Simulation summary

Compound  System  Theory  Remark  Common logarithm of that cell's permeation coefficient in mol/(m s Pa) for a dilute gas at 200 °C  Common logarithm of that cell's permeation coefficient in mol/(m s Pa) for a dilute gas at 400 °C
amorphous hydrogenated silicon carbonitride (a-SiCN:H) containing 39 at.% hydrogen (Si₃₆N₂₂C₂₈H₅₄ model)  one HCl molecule, diffusion bottleneck in a single cell, its center 1.8 Å from the closest atom of the guest-free glass, closest contact d(H···H) = 1.83 Å  transition-state theory on r2SCAN+rVV10  not checked against measurements; the glass is a bond-switching model; for the intact gas, which may also react with the glass; what the saddle joins is unconfirmed; the top is approximate, as no saddle converged; uncertain by an order of magnitude or more; a real film may be far more permeable  -15.9  -15.5